DFT results

trigonal Ni2Mg3 (P-3m1)
functional: r2SCAN meta-GGA
bulk modulus: 70 GPa

triclinic CH3NH3TlGe2Cl5F (P1)
functional: r²SCAN+rVV10
bulk modulus: 13 GPa